Computed values

crystal; symmetry; theory; result
chalcopyrite zinc germanium nitride; -; DFT-r2SCAN; "mh* (ab plane) 1.1 m_e; hole effective mass along c 0.61 m_e"
sodium silver copper fluoride NaAgCu2F8; I-4; r²SCAN+U; "closest Cu–F contact distance 1.75 Å; closest Ag–F contact distance 2.11 Å; closest Na–F contact distance 2.29 Å"
rubidium mercury nickel fluoride Rb3HgNi2F9; P-3m1; r²SCAN+U; magnitude of ms(Ni) with SOC 1.73 μ_B
CsEuPSe4; P21/m; r²SCAN+rVV10; elastic constant C46 -4.7 GPa